Simulation summary

Task: estimate the DD-PBE0 on HSE06 geometries result for interstitial W in wurtzite GaN [P63mc] (charge +2, spin 1, about Cs symmetry, nucleus: Ga with 4 N at 1.90 to 2.00 Å, 2.84 Å from the atom with the most spin, mean of 2 alike).
Answer: ⁶⁹Ga nuclear quadrupole coupling eQV_zz/h -23.4 MHz and site spin magnetisation (Voronoi-cell integration) 0.016 electrons